compound, space group, method, result
terbium tetraboride, No. 127, BLYP, isotropic shear modulus 135 GPa; isotropic Young's modulus 320 GPa; isotropic Poisson's ratio 0.187; elastic constant C11 419 GPa; elastic constant C12 73.3 GPa; elastic constant C13 35.4 GPa
half-Heusler BiGdPd, -, r2SCAN0, formation energy -1.2 eV/atom